We ran r2SCAN with semicore states on the 36 In atoms in amorphous In-Zn oxide (In:Zn = 1:1) (defect-free, quenched sample 7) (remark: such values missed their lab check, which had only other elements; a learned potential made the glass) and found that its mean size of the quadrupole coupling C_Q of ¹¹⁵In (over all) is 219 MHz, its mean size of the quadrupole coupling C_Q of ¹¹⁵In (over the 21 bonded to 5 O) is 225 MHz and its mean size of the quadrupole coupling C_Q of ¹¹⁵In (over the 13 bonded to 6 O) is 208 MHz.
We ran LAK on r2SCAN geometries on the 48 In atoms in amorphous In-Ga oxide (In:Ga = 2:1) (defect-free, quenched sample 5) (remark: such values missed their lab check, which had only other elements; a learned potential made the glass) and found that its mean size of the quadrupole coupling C_Q of ¹¹⁵In (over all) is 190 MHz, its mean size of the quadrupole coupling C_Q of ¹¹⁵In (over the 15 bonded to 5 O) is 181 MHz, its mean size of the quadrupole coupling C_Q of ¹¹⁵In (over the 29 bonded to 6 O) is 194 MHz and its mean size of the quadrupole coupling C_Q of ¹¹⁵In (over the 3 bonded to 7 O) is 154 MHz.
When the 24 In atoms in amorphous mixed oxide of indium, gallium and zinc in the atomic proportions 2:3:1 (no defects, quench #8) is calculated with r2SCAN with semicore states (remark: such values missed their lab check, which had only other elements; a learned potential made the glass), the mean size of the quadrupole coupling C_Q of ¹¹⁵In (over all) is 221 MHz, the mean size of the quadrupole coupling C_Q of ¹¹⁵In (over the 10 bonded to 5 O) is 250 MHz and the mean size of the quadrupole coupling C_Q of ¹¹⁵In (over the 13 bonded to 6 O) is 205 MHz.
When the 24 In atoms in amorphous mixed oxide of indium, gallium and zinc in the atomic proportions 2:1:3 (no defects, quench #3) is calculated with LAK on r2SCAN geometries (remark: such values missed their lab check, which had only other elements; a learned potential made the glass), the mean size of the quadrupole coupling C_Q of ¹¹⁵In (over all) is 179 MHz, the mean size of the quadrupole coupling C_Q of ¹¹⁵In (over the 8 bonded to 5 O) is 158 MHz and the mean size of the quadrupole coupling C_Q of ¹¹⁵In (over the 14 bonded to 6 O) is 194 MHz.